Computed values

With PBE, we obtain for orthorhombic GeTa2O7 (#22) a net moment of 0.00 μB/atom.

With r2SCAN+U, we obtain for monoclinic NiVO5P (#15) a net moment of 0.50 μB/atom.

With PBE, we obtain for hexagonal niobium beryllium boride NbBeB (#187) a bulk modulus of 228 GPa.

Calculations on monoclinic VLi4I6F (#8) with r2SCAN+U+rVV10 (remark: the magnetic order is undecided) yield a largest atomic moment of 2.00 μB, a magnetisation of 0.00 T and a lead of parallel spins over the best other order of 0.0 meV per magnetic atom.